{"formula": "Ta7Fe", "sg": "Im-3m", "xc": "HSE12s", "density of states within about 0.2 eV of the Fermi level [states/eV per atom]": 0.968}